Q: What does r2SCAN + T-matrix and Boltzmann transport give for a substitutional H impurity at the N site in cubic boron nitride (neutral, H relaxed off the site, 1e20 defects/cm³) (remark: this method missed its lab check)?
A: The loss of lattice thermal conductivity (LTC) at 300 K is 66 % and the Δ(1/κ) at 300 K is 2.3 m K/kW.

Q: What does HSE06 (partly with r2SCAN force constants) + T-matrix and Boltzmann transport give for Cu on B's site in zinc-blende BP [F-43m] (charge -2, no free-carrier scattering, 1e20 defects/cm³) (remark: the same calculation in r2SCAN missed its lab check on dopants that give free carriers; from a small supercell, whose images affect the defect strongly)?
A: The loss of lattice thermal conductivity (LTC) at 300 K is 68 % and the Δ(1/κ) at 300 K is 4.1 m K/kW.

Q: What does PBEsol (partly with r2SCAN force constants) + T-matrix and Boltzmann transport give for a substitutional Cd impurity at the In site in indium arsenide (InAs) (charge -1, no free-carrier scattering, 1e20 defects/cm³) (remark: the same calculation in r2SCAN missed its lab check on dopants that give free carriers; the defect's scattering is probably a little low; the host's gap nearly or wholly closes in this functional)?
A: The loss of lattice thermal conductivity (LTC) at 300 K is 16 % and the Δ(1/κ) at 300 K is 8.8 m K/kW.

Task: estimate the r2SCAN + T-matrix and Boltzmann transport result for interstitial Cu in diamond (carbon) (neutral, 1 unpaired electron, 1e20 defects/cm³) (remark: this method missed its lab check; leaves out scattering by the defect's spin or reorientation; rough, as its electronic state depends on the k-points; rough, as an atom is too loosely held to be harmonic; the force constants are rough).
Answer: loss of lattice thermal conductivity (LTC) at 300 K 83 % and Δ(1/κ) at 300 K 2.0 m K/kW

Task: estimate the HSE06 (partly with r2SCAN force constants) + T-matrix and Boltzmann transport result for a substitutional La impurity at the In site in indium nitride (InN) (neutral, 1e20 defects/cm³, averaged over directions) (remark: the same calculation in r2SCAN missed its lab check).
Answer: loss of lattice thermal conductivity (LTC) at 300 K 42 % and Δ(1/κ) at 300 K 5.5 m K/kW

Q: What does PBEsol (partly with r2SCAN force constants) + T-matrix and Boltzmann transport give for a substitutional C impurity at the Se site in zinc selenide (ZnSe) (charge -2, no free-carrier scattering, 1e20 defects/cm³) (remark: the same calculation in r2SCAN missed its lab check on dopants that give free carriers; the defect's scattering is probably a little low)?
A: The loss of lattice thermal conductivity (LTC) at 300 K is 21 % and the Δ(1/κ) at 300 K is 14 m K/kW.

Task: estimate the r2SCAN + T-matrix and Boltzmann transport result for a substitutional Cu impurity at the Zn site in zinc oxide (ZnO) (charge +1, 2 unpaired electrons, no free-carrier scattering, 1e20 defects/cm³, averaged over directions) (remark: this method missed its lab check on dopants that give free carriers; the defect's scattering is probably a little low; leaves out scattering by the defect's spin or reorientation; the change in the bonds probably reaches beyond the atoms calculated; sensitive to a small gap between the defect's levels).
Answer: loss of lattice thermal conductivity (LTC) at 300 K 18 % and Δ(1/κ) at 300 K 4.6 m K/kW

Task: estimate the PBEsol (partly with r2SCAN force constants) + T-matrix and Boltzmann transport result for Be on Sn's site in rutile SnO2 [P42/mnm] (charge -2, Be relaxed off the site, no free-carrier scattering, 1e20 defects/cm³, averaged over directions) (remark: the same calculation in r2SCAN missed its lab check on dopants that give free carriers; the defect's scattering is probably a little low).
Answer: loss of lattice thermal conductivity (LTC) at 300 K 42 % and Δ(1/κ) at 300 K 19 m K/kW

Task: estimate the PBEsol (partly with r2SCAN force constants) + T-matrix and Boltzmann transport result for Al on C's site in 4H-SiC [P63mc] (4H polytype, hexagonal (h) C site, charge +3, 2 unpaired electrons, Al relaxed off the site, like an interstitial beside a vacancy, no free-carrier scattering, 1e20 defects/cm³, averaged over directions) (remark: the same calculation in r2SCAN missed its lab check on dopants that give free carriers; the defect's scattering is probably a little low; leaves out scattering by the defect's spin or reorientation; from a small supercell, whose images affect the defect strongly).
Answer: loss of lattice thermal conductivity (LTC) at 300 K 72 % and Δ(1/κ) at 300 K 5.9 m K/kW

Task: estimate the r2SCAN + T-matrix and Boltzmann transport result for a substitutional Sn impurity at the Te site in zinc telluride (ZnTe) (charge -2, no free-carrier scattering, 1e20 defects/cm³) (remark: this method missed its lab check on dopants that give free carriers; the defect's scattering is probably a little low; the change in the bonds probably reaches beyond the atoms calculated).
Answer: loss of lattice thermal conductivity (LTC) at 300 K 24 % and Δ(1/κ) at 300 K 18 m K/kW